First-principles data

Crystal & Symmetry & Functional & Result \\
\hline
GaVO4 & P42/nmc & HSE06 & calculated lowest direct bandgap 4.21 eV \\
VW$_4$Ge$_2$Si & I4/mcm & PBEsol & modulus of rigidity (G) 127 GPa; Young's modulus E 329 GPa \\
Ti$_4$AlSnB$_3$N & P$\bar{6}$m2 & r2SCAN & calculated band gap 0.0 eV \\
K$_2$Ag$_3$In & Pmma & r2SCAN & net spin moment 0.0 μ_B/atom \\
La2CoHfO6 & P21/c & HSE06, on the structure from r2SCAN+U, of the electrons alone, at long wavelengths & refractive index 2.089; optical anisotropy Δn 0.033 \\
Ag$_2$MgSn$_3$Se$_2$S$_6$(01$\bar{1}$2) & R$\bar{3}$m & r2SCAN & surface energy γ 0.4 J/m2 \\
GeTa$_2$O$_6$ & Cc & G0W0@r2SCAN (with r2SCAN's spin-orbit coupling added) & calculated minimum direct band gap (G0W0+SOC) 3.99 eV; calculated difference between the direct and fundamental band gaps (G0W0+SOC) 0.00 eV \\
Ti$_6$Ru$_6$OsAl(01$\bar{1}$8) & R$\bar{3}$m & r2SCAN & surface energy γ 3.1 J/m2 \\
La4Cu2O & I4/mmm & r2SCAN+rVV10 & formation energy from the elements -0.9 eV per atom \\
InSbO$_4$ & P2$_1$/c & HSE06 & calculated lowest direct bandgap 2.74 eV; calculated band gap including spin-orbit coupling 2.74 eV \\
ordered Na$_{0.5}$Li$_{2.5}$MgV$_4$B$_9$F & P3m1 & r2SCAN & energy relative to the most stable decomposition products 28 meV atom⁻¹ \\
Sc$_2$GeTe$_4$ & R$\bar{3}$m & r2SCAN+rVV10 & net spin moment 0.0 μ_B/atom \\